Computed values

dipolar dissociation (DD) channel e⁻ + GaCl(AsH3) → Cl⁻ + [Ga(AsH3)]⁺ + e⁻ (gas phase) / r²SCAN-D4//ωB97X-D3(BJ) (remark: not checked against measurements) / 0 K thermochemical limit for the reaction 6.67 eV
a-InGaZnO4 model prepared by cooling at 270 K/ps, Zn atom (bonded to 3 O; to 4 O without the defect; 2.68 Å from the defect) at an O vacancy (charge +2; the missing O was bonded to 1 In and 2 Zn; nearest metals Zn at 2.6 Å, Zn at 2.7 Å, In at 3.1 Å, Zn at 3.5 Å and Ga at 3.6 Å) / DFT-r2SCAN (remark: such values missed their lab check; a learned potential made the glass; includes a lasting rearrangement of the glass) / electric quadrupole interaction constant C_Q(⁶⁷Zn) 52.2 MHz / EFG tensor asymmetry 0.17